AsPS3 (space group Ima2) / r²SCAN+rVV10 / number of electrons in occupied 4s states per As atom: 1.8 / mean energy of the filled arsenic 4s states measured from the valence band edge: -10.04 eV / number of electrons in occupied 4p states per As atom: 2.7 / number of electrons in occupied 3p states per P atom: 2.9 / number of electrons in occupied 3p states per S atom: 4.4 / mean energy of the filled sulfur 3p states measured from the valence band edge: -2.70 eV
MoNiP2 (molybdenum nickel phosphide) (space group P63/mmc) / r2SCAN / number of electrons in occupied 4d states per Mo atom: 5.4 / centroid of the occupied Mo 4d PDOS (EF = 0): -3.59 eV / number of electrons in occupied 3d states per Ni atom: 8.8 / centroid of the occupied Ni 3d PDOS (EF = 0): -3.15 eV / number of electrons in occupied 3p states per P atom: 3.6 / centroid of the occupied P 3p PDOS (EF = 0): -4.99 eV
Y-Sc-Rh compound Y2ScRh3 (space group Cmmm) / r2SCAN / number of electrons in occupied 4d states per Y atom: 2.0 / centroid of the occupied Y 4d PDOS (EF = 0): -2.67 eV / number of electrons in occupied 3d states per Sc atom: 1.7 / centroid of the occupied Sc 3d PDOS (EF = 0): -2.47 eV / number of electrons in occupied 4d states per Rh atom: 8.4 / centroid of the occupied Rh 4d PDOS (EF = 0): -2.62 eV
Hg2ZnTe3 (mercury zinc telluride) (space group Cc) / r²SCAN+rVV10 / number of electrons in occupied 5p states per Te atom: 4.9 / mean energy of the filled tellurium 5p states measured from the valence band edge: -2.50 eV
ordered In0.2Ga0.6Al0.2 (space group C2/m) / r2SCAN / number of electrons in occupied 5s states per In atom: 1.2 / centroid of the occupied In 5s PDOS (EF = 0): -4.77 eV / number of electrons in occupied 5p states per In atom: 1.7 / centroid of the occupied In 5p PDOS (EF = 0): -3.62 eV / number of electrons in occupied 4s states per Ga atom: 1.2 / centroid of the occupied Ga 4s PDOS (EF = 0): -5.63 eV
Ni-In-Sn compound Ni2InSn2 (space group Pmmn) / r2SCAN / number of electrons in occupied 5s states per Sn atom: 1.4 / centroid of the occupied Sn 5s PDOS (EF = 0): -8.10 eV / number of electrons in occupied 5p states per Sn atom: 2.7 / centroid of the occupied Sn 5p PDOS (EF = 0): -4.13 eV
TiNbPd14 (space group P4/mmm) / r2SCAN / number of electrons in occupied 3d states per Ti atom: 2.6 / centroid of the occupied Ti 3d PDOS (EF = 0): -2.62 eV / number of electrons in occupied 4d states per Nb atom: 3.9 / centroid of the occupied Nb 4d PDOS (EF = 0): -3.30 eV / number of electrons in occupied 4d states per Pd atom: 9.3 / centroid of the occupied Pd 4d PDOS (EF = 0): -2.78 eV
Cu2InAlS4 (copper indium aluminum sulfide) (space group I-42m) / r2SCAN / number of electrons in occupied 3d states per Cu atom: 9.8 / mean energy of the filled copper 3d states measured from the valence band edge: -1.67 eV / number of electrons in occupied 5s states per In atom: 1.0 / mean energy of the filled indium 5s states measured from the valence band edge: -7.25 eV / number of electrons in occupied 5p states per In atom: 1.5 / number of electrons in occupied 3p states per Al atom: 1.6
Rb2KUF6 (rubidium potassium uranium fluoride) (space group P21/c) / r²SCAN+U / number of electrons in occupied 4p states per Rb atom: 6.0 / mean energy of the filled rubidium 4p states measured from the valence band edge: -12.85 eV / number of electrons in occupied 3p states per K atom: 6.0 / mean energy of the filled potassium 3p states measured from the valence band edge: -15.00 eV / number of electrons in occupied 6d states per U atom: 0.9 / mean energy of the filled uranium 6d states measured from the valence band edge: -7.04 eV
CaPd3P2 (calcium palladium phosphide) (space group C2/m) / r2SCAN / number of electrons in occupied 4d states per Pd atom: 9.2 / centroid of the occupied Pd 4d PDOS (EF = 0): -3.63 eV / number of electrons in occupied 3p states per P atom: 3.9 / centroid of the occupied P 3p PDOS (EF = 0): -4.18 eV
Zr-Fe-Zn compound Zr4FeZn (space group P4/mcc) / r2SCAN / number of electrons in occupied 4d states per Zr atom: 3.2 / centroid of the occupied Zr 4d PDOS (EF = 0): -1.35 eV / number of electrons in occupied 3d states per Fe atom: 6.8 / centroid of the occupied Fe 3d PDOS (EF = 0): -2.39 eV / number of electrons in occupied 3d states per Zn atom: 9.9 / centroid of the occupied Zn 3d PDOS (EF = 0): -7.23 eV
C5H6ClN3 (space group P21/c) / r²SCAN+rVV10 / number of electrons in occupied 3p states per Cl atom: 5.1 / mean energy of the filled chlorine 3p states measured from the valence band edge: -3.42 eV